Computed values

## amorphous SiO2 with 4.1×10¹⁴ OH/cm², reaction O-H* + RuCp2 → O-Ru(C5H5)* + CpH (RuCp2 = bis(cyclopentadienyl)ruthenium) at a full inhibitor layer of trimethoxy(propyl)silane (bound by Si(nPr)(OMe)3 + H* → SiC5H13O2* + CH4O; 2.8 per nm²), 1.45 nm² cell
optB88-vdW//r²SCAN+rVV10 results
remark: not checked against measurements; from a constrained structure, not a true saddle; one patch of a glass that a learned potential made; the slab has a lower form
transition-state energy (relative to the separated reactants): 4.83 eV
activation barrier (from the adsorbed state): 5.53 eV
shift of the transition-state energy by the inhibitor (inhibited less uninhibited surface, each at its best site): 4.58 eV

## Pt5P2 (#15), r2SCAN structure, axes b < c < a
r²SCAN + spin-orbit coupling + Boltzmann transport with a constant mean free path results
remark: the same calculation in r2SCAN missed its lab check; a component's sign depends on the scattering that is assumed
ordinary weak-field Hall coefficient at 295 K (negative if electron-like) (averaged over directions): 1.23 ×10⁻¹⁰ m³/C

## bare Ru(0001) surface, inhibitor layer of 1,2-ethanedithiol (bound by ethanedithiol → C2H5S2* + ½ H2), 1.57 nm² cell
RPBE//r²SCAN+rVV10 results
remark: r2SCAN+rVV10 missed its lab check on layers' densities and losses
saturation coverage (until sites run out or further molecules gain over 2.0 eV less than the first): 3.8 molecules per nm²

## reaction Mo(CH3NCH2)* → Mo* + CH3NCH2* on Mo/N-terminated β-Mo2N(001)
r²SCAN+rVV10//rev-vdW-DF2 results
remark: the same calculation in rev-vdW-DF2 missed its lab check; the barrier may be too low, as DFT didn't follow the whole path
activation barrier from the adsorbed reactant: 0.86 eV

## pristine Mo(110), N atom (in C2H6N; bonded to 2 C, and to 2 Mo of the surface) of the adsorbed product of the step Ti(NMe2)4 → Ti(NMe2)3* + NMe2*, coverage 0.89 per nm²
r²SCAN ΔSCF on r²SCAN+rVV10 geometries results
remark: its lab check passed, but had no case like this; the product may have lower forms
core-level N 1s binding energy (from the Fermi level, calibrated to one measured line): 398.49 eV

## isolated neutral N–Ta diatomic system, lowest electronic state found, spin-unrestricted
scalar-relativistic r²SCAN results
expectation value of S² (0.2 Å apart): 0.00
expectation value of S² (0.25 Å apart): 0.00
expectation value of S² (0.3 Å apart): 0.00
expectation value of S² (0.35 Å apart): 0.00
expectation value of S² (0.4 Å apart): 0.00
expectation value of S² (0.45 Å apart): 0.00

## amorphous form of Ga2O3, O atom (neighbours Ga at 1.89 Å (which has 5 O), Ga at 1.90 Å (4 O), Ga at 1.93 Å (4 O); 3.84 Å from the defect) at an O vacancy (charge +2; the missing O was bonded to 3 Ga; nearest metals Ga at 1.7 Å, Ga at 2.0 Å, Ga at 2.0 Å, Ga at 3.0 Å and Ga at 3.5 Å), 1 eV broadening, energy scale calibrated to ZnO's measured peak
LAK with a full core hole on r²SCAN geometries results
remark: such values missed their lab check; a learned potential made the glass; includes a lasting rearrangement of the glass
onset of the O K-edge absorption (where the cross-section reaches 0.25 Mb): 532.96 eV
centroid of the O K-edge absorption (over 528 to 548 eV): 538.60 eV
peak energy of the O K-edge absorption (1st of 3 peaks): 534.8 eV
peak energy of the O K-edge absorption (2nd of 3 peaks): 539.2 eV
peak energy of the O K-edge absorption (3rd of 3 peaks): 543.5 eV

## CaGe (#63), r2SCAN structure, axes c < a < b
DFT (PBEsol) results
ballistic conductance per area (across the (111) plane): 0.333 ×10¹⁵ S/m²